First-principles data

a-HfO$_2$ (6.7 OH/nm²), C atom (bonded to 3 H and Si; one of 3 alike) of intact adsorbed SiMe3(OH), coverage 0.84 × 10¹⁴ cm⁻² by r2SCAN on r2SCAN+rVV10 geometries (remark: one small patch, and a learned potential made the glass) → Q$_{Bader}$ of C (ground state) -0.71 e, final-state Bader charge of C, including the core-hole charge -1.39 e, Bader electrons gained by the adsorbate upon core-hole creation (overestimates the charge transfer) 0.09, difference between the highest and lowest initial-state C 1s shifts of like atoms 0.09 eV
zb-ZnS(110) with one H$_2$S per outermost Zn, 1/3 dissociated into SH + H, C atom (in C2H5Zn; bonded to 3 H and C) of the adsorbed product of the step S-H* + ZnEt2 → S-ZnEt* + C2H6, coverage 0.82 × 10¹⁴ cm⁻² by r2SCAN on r2SCAN+rVV10 geometries (remark: the surface is metastable, as it has a lower form; the product may have lower forms) → Q$_{Bader}$ of C (ground state) 0.00 e, final-state Bader charge of C, including the core-hole charge -1.05 e, Bader electrons gained by the adsorbate upon core-hole creation (overestimates the charge transfer) 0.16
clean, symmetrically dimerized (2×1) diamond(100) surface, surface C atom (bonded to 3 C, and to Si of the adsorbate; 0.2 Å above the adsorbate-free surface's top heavy atom) beside reacted SiMe3(NMe2) (split into C4H12NSi (on C) and CH3 (on C)), coverage 0.99 × 10¹⁴ cm⁻² by r2SCAN on r2SCAN+rVV10 geometries (remark: other products may be lower) → Q$_{Bader}$ of C (ground state) -0.63 e, final-state Bader charge of C, including the core-hole charge -1.17 e
hydroxylated wurtzite ZnO(10-10) bearing terminal OH, bridging OH and H$_2$O at 3.0, 3.0 and 3.0 per nm² respectively, C atom (in C5H7O2; bonded to O and 2 C; one of 2 alike) of reacted acetylacetone (enol) (split into C5H7O2 (on Zn) and H (on O)), coverage 0.75 × 10¹⁴ cm⁻² by r2SCAN on r2SCAN+rVV10 geometries (remark: other products may be lower; less sure, as electrons probably drifted into a level that the hole pulls down) → final-state Bader charge of C, including the core-hole charge -0.36 e, Bader electrons gained by the adsorbate upon core-hole creation (overestimates the charge transfer) 0.19